DFT results

formula  space group  case  method  remark  work function [eV]  observed
HfAu2Al  P63/mmc  (10-10) surface, 3.8 Å film  BEEF-vdW  -  4.36  -
Hf2MnIr  P4/mmm  (110) surface, 11.2 Å film  HSE  -  4.19  -
InGaAsSb  P4mm, tetragonal  (110) facet, film 16.1 angstroms in thickness  HISS  -  4.42  -
SrLa4Se5  I4/mmm  (001) surface, 15.1 Å film  r²SCAN  -  2.42  -
ScAu4  I4/m, tetragonal  (001) facet, film 4.0 angstroms in thickness  r²SCAN  -  4.50  -
Nb4VGe3  I4/mcm, tetragonal  (101) facet, film 11.2 angstroms in thickness  HSE12s  -  4.12  -
Co3Pt4Ni  I4/mmm, tetragonal  (100) facet, film 9.4 angstroms in thickness  AM05  -  4.87  -
Ca2Ag6Zn  P-3m1, trigonal  (0001) facet, film 12.1 angstroms in thickness  GGA-PBEsol  -  4.20  -
HfSn2S3Se3  -  neutral v_S (next to 1 Hf and 2 Sn) in a sheet, calculated in a cell of 27 atoms  GGA-PBEsol  -  5.07  -
Ca6AuSb2  P-62m, hexagonal  (10-10) facet, film 7.1 angstroms in thickness  r2SCAN+SOC  -  2.88  -
Au2AgAl  P4/mmm, tetragonal  (110) facet, film 6.6 angstroms in thickness  HISS  -  4.61  -
Sc5S2  C2/c, monoclinic  (001) facet, film 12.4 angstroms in thickness  GGA-PBEsol  -  3.36  -
Ti3Co2Al3  P-62m, hexagonal  (10-10) facet, film 17.4 angstroms in thickness  GGA-PBEsol  -  4.07  -
ScAu2Zn2Ga  P-3m1, trigonal  (11-20) facet, film 8.9 angstroms in thickness  r²SCAN  -  4.27  -
V7Sn  I4/mmm, tetragonal  (100) facet, film 6.4 angstroms in thickness  r²SCAN  -  4.63  -
Pd6CuAl2  Fmmm, orthorhombic  (100) facet, film 4.0 angstroms in thickness  r²SCAN  -  5.01  -
Zr2TiSnTe8  P2/m, monoclinic  2D slab, 2L  TM  -  5.16  -
Fe3Ir8  C2/m, monoclinic  (100) facet, film 4.1 angstroms in thickness  HISS  doubtful  5.04  -
LaZn2GaAl  Imm2, orthorhombic  (100) facet, film 10.5 angstroms in thickness  r2SCAN+SOC  -  3.88  -
TlCuF3  I4/mcm, tetragonal  (100) facet, film 11.9 angstroms in thickness  DFT-LDA  -  6.66  -
WPt3  Pmmn, orthorhombic  (100) facet, film 4.5 angstroms in thickness  MS-PBEl  -  5.35  -
WV3Se8  -  neutral Va_Se (site 4 of 4) in a sheet, calculated in a cell of 36 atoms  GGA-PBEsol  -  5.26  -
Nb3B4  Immm, orthorhombic  (010) facet, film 4.9 angstroms in thickness  r2SCAN+rVV10  -  4.49  Nb3B4 (Immm): work function 3.88 eV (extrapolated to 0 K from linear high-temperature dependence)
Hf3Zr2S2Se8  -  P_Se (site 4 of 8) in a sheet, 6.25% P-doped  r²SCAN  -  6.17  -